DFT results

SCAN predicts that GaAl$_5$P$_2$As$_3$Sb in Cm, #8 has a hole mass (harmonic mean over directions) of 0.300 m_e.
DFT (r2SCAN) gives CdZn$_2$SSe$_2$ in P1, #1 a hole mass (harmonic mean over directions) of 0.351 m_e and an energy of mixing from Cd3SSe2 and Zn3SSe2 in the R3 structure of 9.387 meV/atom.
DFT (PBE) gives ordered Ge$_{1.5}$Sn$_{0.5}$SiN$_4$ in Pm, #6 (remark: doubtful) a hole mass (harmonic mean over directions) of 1.833 m_e.
DFT (PBE) gives WZrO$_5$ in Cc, #9 (remark: doubtful) a hole mass (harmonic mean over directions) of 2.469 m_e.
DFT (LDA) gives Cd$_3$Mg$_3$S$_3$Te$_2$Se in P31m, #157 a hole mass (harmonic mean over directions) of 0.428 m_e and a highest zone-centre vibration of the computed cell of 353.5 cm⁻¹.
DFT (PBEsol) predicts that AlInPO5 in P1 (remark: doubtful) has a hole mass (harmonic mean over directions) of 6.065 m_e.
DFT (PBE) gives SiCO$_4$ in Cc, #9 (remark: doubtful) a hole mass (harmonic mean over directions) of 4.200 m_e.
optB88-vdW predicts that ScIn$_2$LaO$_6$ in R3, #146 (remark: doubtful) has a hole mass (harmonic mean over directions) of 2.381 m_e.
DFT (r2SCAN) predicts that ordered AgAl$_{0.75}$In$_{0.25}$Te$_2$ in C2, #5 has a hole mass (harmonic mean over directions) of 0.283 m_e and an energy of mixing from AgInTe2 and AgAlTe2 in the I-42d structure of 2.544 meV/atom.
LAK predicts that GaAl$_2$As$_3$ in Cc, #9 has a hole mass (harmonic mean over directions) of 0.247 m_e.
r2SCAN+D3(BJ)-ATM gives an isolated sheet of ordered SnS$_{1.5}$Se$_{0.5}$ in Cm, #8 (1 layer thick) (remark: doubtful) a hole mass (harmonic mean over directions) of 0.474 m_e.
DFT (LDA) predicts that a sheet of SnGeS4 in P2/m (1 layer) has a hole mass (harmonic mean over directions) of 0.462 m_e.
DFT (PBEsol) gives ordered In$_{0.2}$Ga$_{0.8}$As in I-4, #82 (remark: doubtful: the gap is so narrow that the bands may be inverted) a hole mass (harmonic mean over directions) of 0.038 m_e.
DFT (PBE) gives double perovskite AgK$_2$SbCl$_6$ a hole mass (harmonic mean over directions) of 0.357 m_e.
RPBE predicts that AlSc$_2$YN$_4$ in I-4m2, #119 has a hole mass (harmonic mean over directions) of 0.334 m_e.
revPBE gives ZrGe$_2$Si$_3$N$_8$ in R-3m, #166 a hole mass (harmonic mean over directions) of 0.428 m_e and an energy of mixing from Ge3Si3N8 and Zr3Si3N8 in the R-3m structure of 82.17 meV/atom.
GLLB-SC gives Pb$_3$STe$_2$ in I4/mmm, #139 a hole mass (harmonic mean over directions) of 0.155 m_e.
BLYP predicts that BiNbLi$_2$O$_6$ in R-3, #148 has a hole mass (harmonic mean over directions) of 2.161 m_e.
DFT (PBE) gives Mn2SeSO8 in Amm2 a hole mass (harmonic mean over directions) of 1.195 m_e, a largest spin moment on one atom of 4.087 μB and an energy of mixing from MnSO4 and MnSeO4 in the Cmcm structure of 5.583 meV/atom.
DFT (r2SCAN) predicts that Sn$_4$Ge$_2$HfSiO$_{16}$ in Fmmm, #69 has a hole mass (harmonic mean over directions) of 1.885 m_e and an energy of mixing from Sn2GeSiO8 and Sn2GeHfO8 in the Pmmm structure of -28.95 meV/atom.
mBJ predicts that ordered Sn$_{0.25}$Ge$_{0.25}$Si$_{0.5}$O$_2$ in P1, #1 has a hole mass (harmonic mean over directions) of 3.106 m_e.
DFT (r2SCAN) gives In$_3$ScO$_6$ in Pc, #7 (remark: doubtful) a hole mass (harmonic mean over directions) of 1.694 m_e.
DFT (PBEsol) gives ordered Sn$_{0.25}$Si$_{0.75}$O$_2$ in C2, #5 (remark: doubtful) a hole mass (harmonic mean over directions) of 4.050 m_e.
DFT (LDA) predicts that ordered Ba$_{0.25}$Sr$_{0.75}$S in Pm-3m, #221 has a hole mass (harmonic mean over directions) of 0.535 m_e.